Simulation summary

formula; system; method; remark; initial-state O 1s core-level binding energy shift relative to the O average in the defect-free film [eV]; initial-state O 1s core-level binding energy shift relative to the same atom in the defect-free structure [eV]
amorphous Ga-Zn oxide (Ga:Zn = 1:5); "O atom (bonded to 4 Zn; 3.08 Å from the defect) at an O vacancy holding one H (charge +1; as H on metal; the missing O was bonded to 4 Zn; nearest metals Zn at 1.7 Å, Zn at 2.1 Å, Zn at 2.8 Å, Zn at 3.2 Å and Zn at 3.6 Å)"; r2SCAN; "not checked against measurements; a learned potential made the glass; includes a lasting rearrangement of the glass; without the cell's charged background, about 0.2 eV higher per unit of positive charge; with the core hole its sign may differ"; 0.05; -0.09